{"compound": "GeSi", "space_group": "P-3m1", "system": "(10-13) surface", "method": "r2SCAN meta-GGA", "remark": "may be polar", "surface energy per unit area [J m⁻²]": 1.4}
{"compound": "(11-2) monoclinic Sr2ScNbO6 surface", "space_group": "P2_1/c", "method": "r2SCAN meta-GGA", "surface energy per unit area [J m⁻²]": 1.4}
{"compound": "Li2CaMo6Se8", "space_group": "P-1", "system": "(100) surface", "method": "r2SCAN meta-GGA", "remark": "perhaps lowered by a distortion", "surface energy per unit area [J m⁻²]": 0.4}
{"compound": "(111) tetragonal W2Co surface", "space_group": "P4_2/mnm", "method": "r2SCAN meta-GGA", "surface energy per unit area [J m⁻²]": 3.3}
{"compound": "(10-10) hexagonal LiBeSb surface", "space_group": "P6_3mc", "method": "r2SCAN+rVV10", "surface energy per unit area [J m⁻²]": 0.8}
{"compound": "(100) monoclinic Ba24AgN8F23 surface", "space_group": "Cm", "method": "r2SCAN meta-GGA", "remark": "perhaps lowered by a distortion", "surface energy per unit area [J m⁻²]": 0.3}
{"compound": "(101) tetragonal Ag7CuP8N16 surface", "space_group": "P-4", "method": "r2SCAN meta-GGA", "surface energy per unit area [J m⁻²]": 1.6}
{"compound": "(031) orthorhombic Ho3Cu3AlSi2 surface", "space_group": "Amm2", "method": "r2SCAN meta-GGA", "surface energy per unit area [J m⁻²]": 1.5}
{"compound": "OsPd8Au3Sn12", "space_group": "P2/m", "system": "(021) surface", "method": "r2SCAN meta-GGA", "surface energy per unit area [J m⁻²]": 1.0}
{"compound": "(10-1) monoclinic RhSnCl5 surface", "space_group": "P2_1/c", "method": "r2SCAN meta-GGA", "surface energy per unit area [J m⁻²]": 0.0}
{"compound": "Li2CdSnSe4", "space_group": "I-42m", "system": "(001) surface", "method": "r2SCAN+rVV10", "surface energy per unit area [J m⁻²]": 0.5}
{"compound": "(001) tetragonal Sc20O19 surface", "space_group": "I4/m", "method": "r2SCAN+rVV10", "surface energy per unit area [J m⁻²]": 1.3}